Relaxed structures from a DFT study of an N vacancy near the interface of Al2SiO5 on GaN(0001)

They can include metastable forms and reference structures, such as a clean host or a free molecule. Learned potentials proposed many of the starting structures, and made any amorphous part.

A reaction's end (Al30Ga75H6N74O76Si15, charge +1), relaxed in r2SCAN:
276
Lattice="11.4785 0 0 -0.4415 11.47 0 0.5053 -0.5656 23.5528" pbc="T T T"
N 2.701 3.982 0.043
N 7.237 8.602 0.035
N 1.006 10.115 0.024
N 0.467 1.664 0.085
N 8.068 5.552 0.075
N 10.283 7.849 0.055
N 9.368 10.862 0.051
Ga 8.451 0.719 0.485
Ga 5.396 1.485 0.487
Ga 7.555 3.735 0.535
Ga 3.636 7.527 0.523
Ga 2.311 2.193 0.578
Ga 10.637 3.045 0.553
Ga 4.509 4.521 0.567
Ga 1.408 5.289 0.607
Ga 9.871 6.01 0.591
Ga 6.692 6.828 0.619
Ga 5.847 9.824 0.553
Ga 2.827 10.539 0.573
Ga -0.341 11.326 0.644
Ga 0.589 8.316 0.65
Ga 8.93 9.073 0.718
N 8.47 0.682 2.472
N 5.398 1.438 2.473
N 2.342 2.177 2.516
N 10.632 3.004 2.505
N 7.588 3.739 2.509
N 4.508 4.494 2.546
N 3.61 7.55 2.527
N 5.845 9.872 2.524
N 2.758 10.608 2.541
N 1.418 5.276 2.574
N 9.82 6.041 2.56
N 6.72 6.809 2.58
N 0.562 8.332 2.588
N 8.95 9.105 2.637
N -0.351 11.359 2.598
Ga 0.519 1.715 2.748
Ga 6.713 0.175 3.163
Ga 3.653 0.905 3.176
Ga 8.888 2.46 3.155
Ga 5.829 3.223 3.156
Ga 2.761 3.987 3.178
Ga 11.122 4.772 3.204
Ga 8.039 5.525 3.176
Ga 4.944 6.286 3.168
Ga 1.88 7.052 3.23
Ga 10.273 7.817 3.229
Ga 7.157 8.591 3.205
Ga 4.079 9.326 3.17
Ga 1.014 10.112 3.239
Ga 9.343 10.9 3.231
H 0.905 3.149 4.1
H 0.745 2.538 4.55
N 6.721 0.174 5.127
N 3.627 0.919 5.145
N 8.925 2.45 5.121
N 5.834 3.222 5.119
N 8.047 5.52 5.137
N 4.943 6.28 5.13
N 4.068 9.341 5.137
N 2.738 3.944 5.164
N 11.124 4.718 5.172
N 1.856 7.052 5.179
N 10.271 7.822 5.176
N 7.17 8.597 5.158
N 0.976 10.155 5.184
N 9.4 10.915 5.172
Ga 0.134 0.047 5.844
Ga 8.483 0.674 5.799
Ga 5.405 1.448 5.782
Ga 7.589 3.741 5.771
Ga 4.516 4.504 5.781
Ga 1.425 5.258 5.806
Ga 9.81 6.037 5.788
Ga 6.709 6.801 5.769
Ga 3.638 7.557 5.798
Ga 0.549 8.358 5.831
Ga 8.945 9.111 5.8
Ga 5.829 9.856 5.79
Ga 2.754 10.602 5.825
Ga 2.385 2.175 5.917
Ga 10.616 2.972 5.881
N 8.497 0.684 7.746
N 5.379 1.457 7.727
N 7.601 3.728 7.722
N 4.502 4.507 7.73
N 1.434 5.268 7.749
N 9.832 6.036 7.726
N 6.706 6.793 7.717
N 3.644 7.557 7.742
N 8.934 9.096 7.75
N 5.825 9.864 7.742
N 11.57 -0.092 7.819
N 2.313 2.2 7.839
N 10.691 2.975 7.79
N 0.569 8.359 7.781
N 2.75 10.611 7.788
Ga 8.05 5.532 8.32
Ga 6.716 0.188 8.35
Ga 3.657 0.899 8.448
Ga 0.52 1.685 8.441
Ga 8.915 2.463 8.409
Ga 5.82 3.244 8.375
Ga 2.758 4.02 8.426
Ga 11.154 4.772 8.389
Ga 4.947 6.28 8.408
Ga 1.889 7.058 8.398
Ga 10.275 7.826 8.373
Ga 7.157 8.577 8.364
Ga 4.071 9.319 8.434
Ga 9.351 10.864 8.438
Ga 0.991 10.136 8.485
N 8.074 5.545 10.242
N 6.711 0.224 10.269
N 5.813 3.262 10.318
N 11.167 4.755 10.329
N 1.896 7.051 10.329
N 10.307 7.812 10.308
N 7.145 8.565 10.301
N 3.641 0.908 10.404
N 0.503 1.693 10.389
N 8.944 2.486 10.356
N 2.742 4.007 10.383
N 4.939 6.256 10.364
N 4.07 9.294 10.385
N 9.31 10.853 10.417
N 0.982 10.169 10.499
Ga 2.291 2.204 10.909
Ga 7.595 3.796 10.87
Ga 9.828 6.042 10.873
Ga 6.718 6.778 10.9
Ga 5.845 9.878 10.901
Ga 8.436 0.703 10.98
Ga 5.409 1.461 10.954
Ga 10.694 3.006 11.005
Ga 1.432 5.302 10.986
Ga 0.582 8.32 10.956
Ga 8.907 9.014 11.018
Ga 11.487 -0.07 11.072
Ga 4.505 4.509 11.066
Ga 3.64 7.519 11.123
Ga 2.818 10.581 11.137
H 9.009 8.638 12.494
O 6.03 10.357 12.603
O 7.572 3.832 12.715
O 9.79 5.677 12.715
O 6.837 6.404 12.684
O 8.354 1.083 12.843
O 5.46 1.815 12.809
O 2.238 2.091 12.765
O 0.967 8.184 12.761
O 11.094 0.372 12.92
O 11.099 3.159 12.902
O 4.165 4.16 12.929
O 1.182 5.455 12.88
O 3.572 7.066 12.899
O 3.32 10.426 12.897
Al 7.118 2.259 13.419
Al 0.618 1.782 13.533
Al 11.134 4.835 13.512
Al 8.19 5.43 13.524
Al 3.871 2.238 13.616
Al 2.159 6.653 13.808
Al 9.511 0.182 13.897
O 8.146 10.093 14.022
Si 6.457 10.084 14.096
Si 0.558 8.825 14.19
Al 6.348 7.048 14.288
O 1.337 10.212 14.449
Si 2.878 10.793 14.39
Si 4.282 4.764 14.463
O 10.498 8.882 14.478
O 8.123 7.034 14.626
O 5.937 8.658 14.62
O 3.469 0.891 14.656
O 8.774 4.476 14.891
O 5.564 5.601 14.859
Al 8.839 8.629 14.855
O 7.13 2.408 15.087
O 4.097 3.249 15.147
O 2.951 5.509 15.114
O 1.167 7.549 15.09
O 6.479 -0.27 15.154
O 0.797 1.752 15.205
O 11.199 5.259 15.284
O 9.74 0.766 15.471
O 3.56 10.278 15.852
Si 9.769 4.771 16.053
Al 0.101 6.774 16.438
O 8.631 9.223 16.43
Al 5.622 -0.375 16.646
Al 1.081 0.867 16.596
Si 6.693 2.449 16.579
O 5.33 1.527 16.847
Al 3.667 2.4 16.758
O 10.107 3.402 16.913
O 0.766 10.615 16.888
Al 9.505 1.363 17.02
O 1.749 3.535 17.017
Al 2.768 5.05 16.98
O 9.695 6.136 16.968
O 6.625 3.904 17.222
O 2.709 1.002 17.317
O 1.458 6.199 17.431
O 11.161 8.176 17.395
Al 2.664 10.656 17.397
O 7.792 1.616 17.531
O 4.016 3.897 17.745
O 3.89 6.627 17.697
O 6.705 6.803 17.729
O 6.533 10.133 17.748
Al 11.707 3.267 17.765
Si 8.146 9.706 17.834
O 11.308 1.409 17.908
Si 0.396 9.447 17.97
O 9.372 -0.275 18.231
Al 8.425 6.756 18.223
O 2.029 9.077 18.191
O 4.219 10.82 18.218
Al 2.412 7.347 18.443
Si 5.318 6.912 18.523
Al 5.57 4.095 18.587
O 8.434 8.458 18.841
Al 5.448 10.075 19.215
O 11.252 10.203 19.221
Al 10.751 0.15 19.258
O 11.315 4.101 19.256
O 8.806 5.322 19.27
O 4.966 8.314 19.295
Al 7.523 1.717 19.374
O 9.143 2.548 19.481
O 5.388 5.593 19.548
O 6.191 2.816 19.629
Si 9.723 4.103 19.689
O 7.099 0.062 19.945
O 2.066 6.991 20.05
O 10.672 0.902 20.909
O 5.356 10.029 21.087
O 1.74 -0.367 21.32
O 7.628 1.937 21.342
O 1.406 2.561 21.3
O 10.067 3.831 21.32
O 2.318 4.726 21.253
O 9.388 7.297 21.294
O 6.357 7.489 21.34
O 2.941 9.06 21.345
O 8.05 9.859 21.346
O 4.596 2.584 21.4
O 0.229 8.655 21.444
Al 9.402 2.14 21.507
Si 6.223 2.918 21.496
Al 0.441 4.239 21.484
O 6.687 4.46 21.497
Al 5.671 5.868 21.492
O 0.284 6.035 21.451
Si 2.416 6.351 21.477
O 4.05 6.672 21.497
Al 4.616 8.43 21.497
Si 6.761 10.805 21.472
Al 3.043 3.215 21.746
Al 7.931 8.137 21.68
Al 0.816 0.991 21.757
Si 10.874 7.32 21.846
Si 1.527 9.586 21.796
H 4.103 0.304 22.507
H 8.537 4.998 22.607
H 9.849 10.21 22.585
N 7.183 -0.351 23.254
N 9.436 1.925 23.401
N 6.302 2.685 23.414
N 2.314 6.51 23.359
N 4.119 0.33 23.528
N 11.689 4.187 23.465
N 5.477 5.714 23.524
N 4.633 8.725 23.482

A reaction's end (Al30Ga75H6N74O76Si15, charge +1), relaxed in r2SCAN:
276
Lattice="11.4785 0 0 -0.4415 11.47 0 0.5053 -0.5656 23.5528" pbc="T T T"
N 3.574 0.931 0.038
N 7.232 8.619 0.044
N 0.987 10.149 0.045
N 0.448 1.684 0.064
N 2.678 3.971 0.079
N 8.057 5.569 0.066
N 10.274 7.867 0.055
N 9.375 10.887 0.081
Ga 8.446 0.737 0.483
Ga 5.374 1.502 0.494
Ga 7.544 3.751 0.525
Ga 3.629 7.542 0.526
Ga 10.641 3.051 0.564
Ga 4.489 4.525 0.576
Ga 1.401 5.307 0.608
Ga 9.859 6.027 0.583
Ga 6.681 6.841 0.616
Ga 0.578 8.339 0.648
Ga 5.841 9.843 0.557
Ga 2.814 10.557 0.587
Ga 2.233 2.204 0.673
Ga 8.928 9.095 0.72
Ga -0.339 11.389 0.707
N 8.468 0.699 2.477
N 5.384 1.448 2.481
N 10.61 3.056 2.494
N 7.562 3.762 2.498
N 9.803 6.073 2.549
N 3.608 7.564 2.53
N 5.843 9.887 2.528
N 2.26 2.191 2.631
N 4.481 4.499 2.557
N 1.414 5.296 2.572
N 6.708 6.824 2.579
N 0.557 8.343 2.587
N 8.946 9.127 2.644
N 2.756 10.618 2.557
N 0.099 -0.057 2.655
Ga 0.439 1.787 3.066
Ga 8.867 2.491 3.133
Ga 6.713 0.189 3.163
Ga 3.639 0.918 3.193
Ga 5.81 3.234 3.154
Ga 2.727 3.995 3.196
Ga 11.117 4.808 3.174
Ga 8.03 5.54 3.164
Ga 4.935 6.29 3.164
Ga 1.881 7.063 3.224
Ga 10.268 7.835 3.223
Ga 7.154 8.603 3.199
Ga 4.082 9.336 3.173
Ga 1.011 10.119 3.234
Ga 9.353 10.919 3.229
H 0.048 2.17 4.676
N 6.765 0.164 5.129
N 8.871 2.475 5.101
N 5.817 3.221 5.119
N 11.128 4.809 5.13
N 8.043 5.528 5.129
N 4.944 6.268 5.128
N 4.097 9.324 5.142
N 3.701 0.883 5.154
N 2.706 3.912 5.169
N 1.887 7.017 5.174
N 10.276 7.843 5.175
N 7.179 8.595 5.156
N 1.038 10.047 5.182
N 9.442 10.928 5.188
Ga 10.566 3.091 5.732
Ga 8.513 0.691 5.801
H 1.126 1.127 5.775
Ga 5.451 1.433 5.782
Ga 7.563 3.754 5.763
Ga 4.503 4.495 5.777
Ga 1.429 5.241 5.802
Ga 9.797 6.068 5.774
Ga 6.707 6.799 5.764
Ga 3.654 7.547 5.8
Ga 0.579 8.28 5.834
Ga 8.938 9.105 5.803
Ga 5.848 9.855 5.793
Ga 2.793 10.579 5.833
Ga 2.489 2.146 5.925
Ga -0.277 11.202 5.945
N 8.521 0.669 7.745
N 5.403 1.445 7.729
N 10.735 2.937 7.657
N 7.616 3.719 7.713
N 4.515 4.495 7.726
N 1.451 5.251 7.743
N 9.843 6.02 7.715
N 6.714 6.784 7.714
N 3.656 7.545 7.745
N 5.841 9.855 7.745
N 2.354 2.19 7.848
N 0.584 8.332 7.787
N 8.944 9.079 7.754
N 2.764 10.595 7.797
N 11.58 -0.148 7.864
Ga 11.169 4.739 8.349
Ga 8.061 5.522 8.311
Ga 6.737 0.18 8.352
Ga 0.55 1.666 8.399
Ga 8.955 2.455 8.364
Ga 5.836 3.232 8.373
Ga 2.775 4.005 8.43
Ga 4.959 6.266 8.407
Ga 1.905 7.034 8.404
Ga 10.289 7.806 8.377
Ga 7.166 8.563 8.368
Ga 4.091 9.303 8.44
Ga 3.683 0.883 8.457
Ga 1.026 10.094 8.523
Ga 9.348 10.84 8.466
N 8.085 5.534 10.232
N 6.729 0.213 10.268
N 8.97 2.476 10.32
N 5.827 3.249 10.315
N 11.179 4.73 10.295
N 1.908 7.033 10.333
N 10.32 7.796 10.31
N 7.157 8.552 10.305
N 3.659 0.888 10.412
N 0.515 1.676 10.354
N 2.756 3.993 10.383
N 4.951 6.241 10.362
N 4.087 9.278 10.389
N 9.319 10.835 10.433
N 0.999 10.147 10.519
Ga 2.303 2.187 10.896
Ga 7.614 3.779 10.852
Ga 9.843 6.019 10.856
Ga 6.729 6.762 10.896
Ga 5.861 9.868 10.905
Ga 8.451 0.701 10.974
Ga 5.426 1.449 10.957
Ga 10.713 2.989 10.989
Ga 1.441 5.281 10.979
Ga 0.594 8.296 10.969
Ga 8.918 8.992 11.028
Ga 11.502 -0.081 11.066
Ga 4.519 4.495 11.068
Ga 3.654 7.502 11.126
Ga 2.839 10.563 11.15
H 9.013 8.604 12.501
O 6.032 10.371 12.602
O 7.59 3.821 12.697
O 9.801 5.662 12.698
O 6.841 6.389 12.68
O 8.367 1.088 12.834
O 5.47 1.811 12.808
O 2.243 2.081 12.752
O 0.977 8.16 12.773
O 11.104 0.367 12.91
O 11.109 3.148 12.885
O 4.17 4.15 12.928
O 1.185 5.441 12.871
O 3.577 7.048 12.899
O 3.331 10.382 12.907
Al 7.126 2.258 13.417
Al 0.628 1.774 13.526
Al 11.139 4.821 13.507
Al 8.2 5.423 13.509
Al 3.876 2.232 13.613
Al 2.152 6.651 13.8
Al 9.518 0.18 13.89
O 8.15 10.093 14.011
Si 6.46 10.084 14.093
Si 0.559 8.817 14.197
Al 6.353 7.037 14.284
O 1.337 10.204 14.445
Si 2.883 10.777 14.39
Si 4.279 4.76 14.461
O 10.497 8.881 14.471
O 3.473 0.876 14.636
O 8.131 7.028 14.616
O 5.946 8.65 14.603
Al 8.839 8.628 14.848
O 8.778 4.47 14.877
O 5.563 5.595 14.856
O 7.125 2.41 15.085
O 4.087 3.243 15.145
O 2.947 5.506 15.11
O 1.164 7.541 15.097
O 6.481 -0.277 15.157
O 0.8 1.749 15.198
O 11.2 5.251 15.278
O 9.739 0.766 15.465
O 3.56 10.272 15.855
Si 9.768 4.764 16.044
Al 0.096 6.767 16.443
O 8.62 9.225 16.42
Al 5.619 -0.37 16.649
Al 1.074 0.86 16.59
Si 6.685 2.452 16.578
O 5.321 1.531 16.843
Al 3.653 2.41 16.766
O 10.104 3.392 16.896
O 0.762 10.609 16.884
Al 9.498 1.365 17.014
O 1.755 3.53 17.01
Al 2.768 5.055 16.978
O 9.694 6.129 16.959
O 6.621 3.906 17.223
O 2.703 0.999 17.308
O 1.455 6.195 17.434
O 11.155 8.173 17.396
Al 2.66 10.655 17.399
O 7.785 1.618 17.529
O 4.014 3.907 17.745
O 3.887 6.633 17.694
O 6.701 6.807 17.724
O 6.528 10.139 17.749
Al 11.706 3.264 17.752
Si 8.141 9.71 17.828
O 11.306 1.408 17.901
Si 0.39 9.445 17.971
O 9.369 -0.273 18.223
Al 8.422 6.758 18.22
O 2.024 9.077 18.193
O 4.214 10.826 18.219
Al 2.408 7.347 18.446
Si 5.315 6.921 18.521
Al 5.567 4.104 18.589
O 8.433 8.462 18.833
O 11.306 4.113 19.227
Al 5.444 10.081 19.217
O 11.245 10.204 19.218
Al 10.745 0.152 19.256
O 8.802 5.329 19.268
O 4.964 8.322 19.29
Al 7.516 1.728 19.377
O 9.136 2.557 19.476
O 5.384 5.605 19.548
O 6.179 2.822 19.631
Si 9.724 4.11 19.681
O 7.091 0.072 19.946
O 2.065 6.99 20.052
O 10.665 0.909 20.903
O 5.345 10.04 21.088
O 1.743 -0.352 21.311
O 7.622 1.952 21.342
O 1.396 2.578 21.296
O 10.072 3.839 21.31
O 2.317 4.738 21.289
O 9.38 7.314 21.294
O 4.584 2.603 21.41
O 6.35 7.503 21.35
O 2.924 9.06 21.371
O 8.039 9.874 21.353
Al 9.399 2.151 21.508
Si 6.212 2.929 21.501
Al 0.438 4.254 21.507
O 6.677 4.471 21.497
Al 5.663 5.879 21.493
O 0.275 6.05 21.452
Si 2.412 6.366 21.486
O 4.046 6.687 21.503
Al 4.605 8.445 21.514
O 0.222 8.674 21.453
Si 6.749 10.818 21.476
Al 7.924 8.153 21.688
Al 0.813 1.004 21.75
Al 3.028 3.213 21.777
Si 10.866 7.337 21.847
Si 1.514 9.608 21.814
H 4.028 0.369 22.569
H 8.524 5.016 22.599
H 9.891 10.24 22.614
N 7.167 -0.334 23.258
N 9.43 1.942 23.402
N 6.289 2.697 23.416
N 2.306 6.532 23.366
N 11.68 4.204 23.47
N 5.464 5.721 23.53
N 4.624 8.745 23.493

A reaction's end (Al30Ga75H6N74O76Si15, charge +1), relaxed in r2SCAN:
276
Lattice="11.4785 0 0 -0.4415 11.47 0 0.5053 -0.5656 23.5528" pbc="T T T"
N 2.704 3.993 0.038
N 7.23 8.606 0.034
N 1.004 10.117 0.017
N 9.354 10.861 0.034
N 0.466 1.667 0.078
N 8.07 5.554 0.076
N 10.28 7.849 0.053
Ga 8.448 0.723 0.486
Ga 5.392 1.494 0.488
Ga 7.56 3.737 0.541
Ga 3.635 7.536 0.522
Ga 2.297 2.213 0.588
Ga 10.651 3.041 0.573
Ga 4.511 4.527 0.567
Ga 1.412 5.299 0.603
Ga 9.874 6.008 0.594
Ga 6.692 6.83 0.617
Ga 0.584 8.319 0.643
Ga 5.841 9.831 0.553
Ga 2.818 10.551 0.577
Ga -0.355 11.326 0.621
Ga 8.926 9.072 0.712
N 8.465 0.685 2.473
N 5.395 1.449 2.475
N 2.322 2.224 2.527
N 7.601 3.735 2.513
N 4.511 4.501 2.546
N 3.611 7.565 2.527
N 5.838 9.879 2.525
N 10.663 3.001 2.551
N 1.425 5.295 2.564
N 9.83 6.03 2.561
N 6.723 6.806 2.578
N 0.555 8.328 2.583
N 8.941 9.092 2.633
N 2.742 10.629 2.552
N -0.384 11.343 2.553
Ga 0.518 1.699 2.782
Ga 6.708 0.182 3.165
Ga 3.653 0.938 3.182
Ga 8.899 2.457 3.178
Ga 5.836 3.233 3.16
Ga 2.753 4.013 3.173
Ga 11.15 4.772 3.217
Ga 8.047 5.522 3.176
Ga 4.945 6.294 3.164
Ga 1.884 7.062 3.226
Ga 10.268 7.805 3.228
Ga 7.147 8.589 3.2
Ga 4.07 9.343 3.172
Ga 0.985 10.103 3.224
Ga 9.33 10.889 3.209
H 1.667 0.628 4.114
H 1.2 1.052 4.554
N 6.715 0.18 5.129
N 8.97 2.444 5.13
N 5.853 3.229 5.122
N 2.745 3.989 5.142
N 8.056 5.514 5.135
N 4.946 6.293 5.126
N 4.056 9.361 5.141
N 3.618 0.96 5.168
N 11.161 4.704 5.159
N 1.865 7.062 5.174
N 10.268 7.804 5.177
N 7.151 8.59 5.154
N 0.951 10.133 5.198
N 9.361 10.882 5.162
Ga 8.478 0.686 5.799
Ga 5.404 1.46 5.788
Ga 10.802 2.858 5.787
Ga 7.631 3.726 5.769
Ga 4.534 4.515 5.774
Ga 1.43 5.272 5.8
Ga 9.828 5.997 5.78
Ga 6.714 6.79 5.766
Ga 3.642 7.569 5.798
Ga 0.547 8.328 5.839
Ga 8.919 9.07 5.799
Ga 5.822 9.863 5.791
Ga 2.743 10.624 5.832
Ga 11.511 -0.142 5.93
Ga 2.376 2.27 5.913
N 8.501 0.676 7.745
N 5.383 1.457 7.732
N 10.709 2.961 7.749
N 7.609 3.721 7.719
N 4.506 4.505 7.724
N 1.441 5.268 7.744
N 9.839 6.025 7.72
N 6.709 6.787 7.715
N 3.646 7.558 7.742
N 5.825 9.863 7.742
N 2.312 2.203 7.833
N 0.569 8.351 7.788
N 8.933 9.085 7.75
N 2.745 10.612 7.792
N 11.562 -0.109 7.851
Ga 8.057 5.525 8.313
Ga 6.718 0.189 8.351
Ga 3.657 0.905 8.442
Ga 0.518 1.694 8.438
Ga 8.943 2.465 8.381
Ga 5.829 3.244 8.372
Ga 2.762 4.023 8.429
Ga 11.157 4.747 8.366
Ga 4.95 6.277 8.406
Ga 1.893 7.051 8.401
Ga 10.275 7.811 8.375
Ga 7.153 8.569 8.365
Ga 4.073 9.319 8.435
Ga 1.001 10.119 8.506
Ga 9.328 10.85 8.463
N 8.077 5.541 10.237
N 6.713 0.221 10.27
N 8.952 2.481 10.341
N 5.817 3.26 10.316
N 11.172 4.746 10.316
N 1.899 7.046 10.331
N 10.308 7.805 10.309
N 7.144 8.561 10.302
N 3.643 0.906 10.4
N 0.507 1.684 10.386
N 2.746 4.003 10.383
N 4.941 6.253 10.361
N 4.072 9.292 10.385
N 9.308 10.844 10.431
N 0.983 10.161 10.507
Ga 2.293 2.2 10.907
Ga 7.603 3.789 10.86
Ga 9.833 6.031 10.864
Ga 6.72 6.771 10.898
Ga 5.847 9.876 10.902
Ga 8.437 0.707 10.979
Ga 5.41 1.461 10.951
Ga 10.698 3.001 10.999
Ga 1.432 5.296 10.982
Ga 0.582 8.31 10.961
Ga 8.906 9.001 11.025
Ga 11.488 -0.074 11.076
Ga 4.509 4.506 11.066
Ga 3.643 7.515 11.124
Ga 2.822 10.58 11.139
H 9.003 8.618 12.499
O 6.031 10.354 12.604
O 7.577 3.829 12.707
O 9.794 5.673 12.708
O 6.839 6.401 12.683
O 8.355 1.085 12.841
O 5.461 1.815 12.806
O 2.24 2.09 12.763
O 0.969 8.178 12.765
O 11.095 0.37 12.921
O 11.102 3.156 12.897
O 4.167 4.159 12.928
O 1.184 5.452 12.877
O 3.574 7.064 12.899
O 3.322 10.422 12.897
Al 7.118 2.26 13.416
Al 0.62 1.781 13.532
Al 11.136 4.831 13.509
Al 8.193 5.427 13.518
Al 3.873 2.237 13.616
Al 2.158 6.654 13.805
Al 9.511 0.183 13.897
O 8.148 10.093 14.021
Si 6.459 10.083 14.097
Si 0.559 8.824 14.192
Al 6.351 7.045 14.287
O 1.337 10.211 14.446
Si 2.88 10.791 14.389
Si 4.283 4.764 14.462
O 10.498 8.881 14.478
O 8.127 7.032 14.623
O 5.942 8.655 14.621
O 3.47 0.89 14.654
O 8.775 4.474 14.886
O 5.565 5.6 14.859
Al 8.84 8.629 14.854
O 7.125 2.409 15.084
O 4.095 3.249 15.147
O 2.951 5.51 15.113
O 1.168 7.548 15.092
O 6.48 -0.271 15.154
O 0.797 1.752 15.204
O 11.2 5.258 15.281
O 9.739 0.767 15.471
O 3.56 10.277 15.851
Si 9.77 4.769 16.049
Al 0.1 6.772 16.438
O 8.63 9.224 16.429
Al 5.621 -0.372 16.646
Al 1.078 0.863 16.593
Si 6.69 2.451 16.578
O 5.327 1.529 16.847
Al 3.662 2.404 16.761
O 10.109 3.399 16.907
O 0.764 10.612 16.884
Al 9.504 1.369 17.018
O 1.755 3.533 17.013
Al 2.771 5.052 16.979
O 9.695 6.133 16.965
O 6.624 3.906 17.221
O 2.706 1 17.315
O 1.459 6.197 17.431
O 11.16 8.174 17.397
Al 2.663 10.655 17.396
O 7.79 1.619 17.529
O 4.017 3.899 17.747
O 3.89 6.628 17.697
O 6.706 6.803 17.728
Al 11.71 3.267 17.759
Si 8.146 9.708 17.834
O 6.533 10.137 17.75
O 11.309 1.41 17.905
Si 0.394 9.446 17.969
O 9.371 -0.273 18.231
Al 8.426 6.756 18.223
O 2.028 9.077 18.191
O 4.217 10.822 18.217
Al 2.41 7.348 18.443
Si 5.318 6.915 18.522
Al 5.572 4.099 18.587
O 8.435 8.459 18.84
O 11.317 4.103 19.247
Al 5.447 10.078 19.214
O 11.251 10.205 19.219
Al 10.751 0.153 19.256
O 8.81 5.323 19.27
O 4.966 8.317 19.292
Al 7.528 1.722 19.374
O 9.148 2.55 19.474
O 5.388 5.597 19.549
O 6.198 2.824 19.631
Si 9.728 4.103 19.686
O 7.095 0.071 19.947
O 2.061 6.991 20.049
O 10.674 0.905 20.909
O 5.353 10.034 21.085
O 1.739 -0.366 21.316
O 7.638 1.946 21.345
O 1.412 2.564 21.296
O 10.073 3.83 21.317
O 2.319 4.73 21.253
O 9.383 7.303 21.293
O 6.353 7.496 21.339
O 2.939 9.062 21.336
O 8.044 9.864 21.343
O 4.602 2.588 21.4
O 0.229 8.652 21.44
Al 9.41 2.143 21.517
Si 6.229 2.925 21.498
Al 0.445 4.239 21.489
O 6.689 4.468 21.5
Al 5.671 5.873 21.491
O 0.278 6.032 21.452
Si 2.417 6.355 21.475
O 4.05 6.677 21.495
Al 4.613 8.436 21.496
Si 6.757 10.811 21.471
Al 3.049 3.22 21.744
Al 7.927 8.143 21.679
Al 0.82 0.996 21.752
Si 10.87 7.32 21.844
Si 1.526 9.586 21.79
H 4.086 0.325 22.523
H 8.539 4.998 22.608
H 9.815 10.208 22.569
N 7.178 -0.344 23.253
N 9.447 1.93 23.415
N 6.306 2.692 23.416
N 2.313 6.518 23.355
N 4.109 0.346 23.545
N 11.691 4.184 23.472
N 5.476 5.722 23.523
N 4.625 8.738 23.483
